DFT results

transition state in the aqueous cleavage of the Ge-H bond of Ge(GeH3)(SiH3)2-H (a cluster model of SiGe) by OH⁻, 3 further explicit waters, etchant at 1 mol/L, direct path with no adduct; at this point: Ge-O forms, Ge-H breaks and H transfer by ωB97M-V/SMD//B3LYP-D4 => Ge-H Wiberg bond order (bond to the leaving group) 0.14, intrinsic atomic orbital charge on the central Ge 0.30 e, intrinsic atomic orbital charge on the leaving H -0.29 e, Ge-O Wiberg bond order (forming bond) 0.59
transition state in the aqueous oxidation of the Ge-H bond of GeH2(SiH3)-H (a cluster model of SiGe) by H2O2 with F⁻, 3 further explicit waters, etchant at 1 mol/L, its parts already together, one-step oxidation; at this point: Ge-O forms, H-O forms, Ge-H breaks, O-O breaks and H transfer by ωB97M-V/SMD//B3LYP-D4 (remark: probably too high, as this functional overestimates saddles with a long O-O bond) => Ge-H Wiberg bond order (bond to the leaving group) 0.59, intrinsic atomic orbital charge on the central Ge 0.29 e, intrinsic atomic orbital charge on the leaving H 0.06 e, Ge-O Wiberg bond order (forming bond) 0.14